At the r²SCAN level, trirutile MgO6Ta2 shows an elastic shear modulus of 102 GPa and a Young's modulus of 260 GPa.